gas-phase reaction MoO2Cl2 + C6H5OH → MoO2(OC6H5)Cl + HCl, second reactant: a molecular model of a phenolic hydroxyl; surface modeled: an oxidised carbon mask, or a resist; PW6B95-D3(BJ)//ωB97X-D3(BJ) (remark: not checked against measurements); activation enthalpy ΔH‡ at 298 K for the singlet pathway from isolated reactants: 43.9 kJ/mol
addition reaction RuOF4 + CH3OH → Ru(CH3O)(OH)F4 in the gas phase; PW6B95-D3(BJ)//ωB97X-D3(BJ) (remark: not checked against measurements; spin-contaminated); ΔH‡ (298 K, triplet path, vs. separated reactants): 86.1 kJ/mol
gas-phase reaction vtms → Si(CH2)(CH3)(CHCH2) + CH4, vtms: vinyltrimethylsilane, SiC5H12; ωB97M(2)//PBE0-D3(BJ) (remark: the same calculation in ωB97M-V missed its lab check on main-group barriers); ΔH‡_298 (single step): 373.0 kJ/mol
the gas-phase protolysis BBr3 + HCOOH → BBr2OCHO + HBr; PW6B95-D3(BJ)//ωB97X-D3(BJ) (remark: the same calculation in ωB97M-V missed its lab check on activation energies); activation enthalpy ΔH‡ at 298 K for the singlet pathway from isolated reactants: -10.5 kJ/mol
gas-phase abstraction Co(tmeda)Cl2 + CH3 → Co(tmeda)Cl + CH3Cl, tmeda: tetramethylethylenediamine; PW6B95-D3(BJ)//ωB97X-D3(BJ) (remark: the same calculation in ωB97M-V missed its lab check on activation energies); ΔH‡ (298 K, triplet path, vs. separated reactants): 80.7 kJ/mol
addition reaction OsO4 + H2 → OsH(O)3(OH) in the gas phase; ωB97M-V//ωB97X-D3(BJ) (remark: not checked against measurements); activation enthalpy ΔH‡ at 298 K for the singlet pathway from isolated reactants: 229.7 kJ/mol
gas-phase reaction Ru(tmm)(CO)2 + Si(NH2)(OSiH3)3 → RuH(NHSi(OSiH3)3)(tmm)(CO)2, second reactant: a molecular model of an amino group on oxide; surface modeled: silicon oxynitride; tmm: trimethylenemethane; PW6B95-D3(BJ)//ωB97X-D3(BJ) (remark: not checked against measurements; the saddle lies below the product); activation enthalpy ΔH‡ at 298 K for the singlet pathway from isolated reactants: 75.2 kJ/mol
the gas-phase reaction Hf(NEt2)4 + HF → HfF(NEt2)3 + HNEt2; r2SCAN-D4//PBE0-D3(BJ) (remark: not checked against measurements; the reactants first form a complex; the barrier from the reactants' complex may be much higher); enthalpy of activation at 298 K (one step, relative to separated reactants): -51.3 kJ/mol
the gas-phase reaction SiI4 + H2O → SiI3(OH) + HI; PBE0-D3(BJ) (remark: not checked against measurements; the barrier from the reactants' complex may be much higher); enthalpy of activation at 298 K (one step, relative to separated reactants): 71.6 kJ/mol; S(TS) − ΣS(separated reactants) at 298 K and 1 bar, one step: -137 J/(mol K)
gas-phase reaction BiI3 + H2O → BiI2(OH) + HI; r2SCAN-D4//ωB97M-V (remark: not checked against measurements; the saddle lies below the separated products; the barrier from the reactants' complex may be much higher); enthalpy of activation at 298 K (one step, relative to separated reactants): 62.7 kJ/mol
gas-phase reaction V(NtBu)(OtBu)3 → V(NtBu)(OH)(OtBu)2 + Me2C=CH2; ωB97M-V//PBE0-D3(BJ) (remark: not checked against measurements); ΔH^‡(298 K), single step: 220.5 kJ/mol; single-step barrier height in Gibbs free energy at 298 K and 1 bar: 212 kJ/mol; single-step barrier height in Gibbs free energy at 500 K and 1 bar: 208 kJ/mol; single-step barrier height in Gibbs free energy at 700 K and 1 bar: 203 kJ/mol
gas-phase reaction RhCl3 + SiH4 → RhHCl2 + SiH3Cl; ωB97M-V//PBE0-D3(BJ) (remark: not checked against measurements; a ground state's spin is unsure; the reactants first form a complex; the products need a change of spin; a lower saddle may have been missed; oxidative addition wasn't searched); enthalpy of activation at 298 K (one step, relative to separated reactants): -50.6 kJ/mol; Gibbs free energy of activation at 298 K and 1 bar (one step, relative to separated reactants): -4 kJ/mol; Gibbs free energy of activation at 500 K and 1 bar (one step, relative to separated reactants): 27 kJ/mol; Gibbs free energy of activation at 700 K and 1 bar (one step, relative to separated reactants): 57 kJ/mol
gas-phase reaction WO2HBr → WO2 + HBr; ωB97M(2)//PBE0-D3(BJ) (remark: not checked against measurements; the saddle lies below the separated products); ΔH^‡(298 K), single step: 331.0 kJ/mol
gas-phase reaction SiH3(NiPr2) + H2O → SiH2(NiPr2)(OH) + H2; r2SCAN-D4//PBE0-D3(BJ) (remark: not checked against measurements; the barrier from the reactants' complex may be much higher); enthalpy of activation at 298 K (one step, relative to separated reactants): 116.7 kJ/mol
Co(CO)2(NO) + HCl → CoHCl(CO)2(NO) (gas phase, oxidative addition); r2SCAN-D4//ωB97X-D3(BJ) (remark: the same calculation in ωB97M-V missed its lab check on activation energies; spin-contaminated); activation enthalpy ΔH‡ at 298 K for the singlet pathway from isolated reactants: -19.6 kJ/mol
gas-phase reaction BiH2(OEt) → BiH3 + MeCHO; r2SCAN-D4//PBE0-D3(BJ) (remark: not checked against measurements); ΔH^‡(298 K), single step: 187.1 kJ/mol
gas-phase reaction Sb(OEt)3 + HF → SbF(OEt)2 + EtOH; ωB97M(2)//PBE0-D3(BJ) (remark: not checked against measurements; the reactants first form a complex; the barrier from the reactants' complex may be much higher); enthalpy of activation at 298 K (one step, relative to separated reactants): -11.8 kJ/mol
gas-phase reaction Ta(CH3)3Cl2 → Ta(CH2)(CH3)Cl2 + CH4; PBE0-D3(BJ) (remark: the same calculation in ωB97M-V missed its lab check on main-group barriers); ΔH‡_298 (single step): 153.9 kJ/mol; activation entropy at 298 K and 1 bar (one step): 2 J/(mol K)
the gas-phase oxidative addition IrCl3 + NH3 → IrH(NH2)Cl3; PW6B95-D3(BJ)//ωB97X-D3(BJ) (remark: the same calculation in ωB97M-V missed its lab check on activation energies; strong spin-orbit coupling is left out); ΔH‡ (298 K, triplet path, vs. separated reactants): -8.6 kJ/mol
gas-phase abstraction Cu(iPr-amd) + CH3 → Cu(CH3CH(CH3)NC(CH2)NCH(CH3)CH3) + CH4, iPr-amd: N,N'-diisopropylacetamidinate; PW6B95-D3(BJ)//ωB97X-D3(BJ) (remark: the same calculation in ωB97M-V missed its lab check on activation energies); 298 K activation enthalpy for the doublet channel measured from the separated-reactant asymptote: 31.1 kJ/mol
Co(CO)3 + N2O → CoO(CO)3 + N2 (O transfer, gas phase); PBE0-D3(BJ)//ωB97X-D3(BJ) (remark: the same calculation in ωB97M-V missed its lab check on activation energies; a lower saddle may exist); ΔH_act at 298 K (quartet PES, separated reactants as zero): 130.2 kJ/mol
the gas-phase reaction Li(NMe2) → LiH + MeN=CH2; ωB97M(2)//PBE0-D3(BJ) (remark: not checked against measurements; the saddle lies below the separated products); ΔH^‡(298 K), single step: 91.9 kJ/mol
Co(CH2CHCH2)(CO)2 + H2O → CoH(CH2CHCH2)(OH)(CO)2 (gas phase, oxidative addition); r2SCAN-D4//ωB97X-D3(BJ) (remark: the same calculation in ωB97M-V missed its lab check on activation energies); activation enthalpy ΔH‡ at 298 K for the singlet pathway from isolated reactants: 123.8 kJ/mol
Pt(PF3)3 + HCl → PtHCl(PF3)3 (gas phase, oxidative addition); r2SCAN-D4//ωB97X-D3(BJ) (remark: the same calculation in ωB97M-V missed its lab check on activation energies); activation enthalpy ΔH‡ at 298 K for the singlet pathway from isolated reactants: 29.9 kJ/mol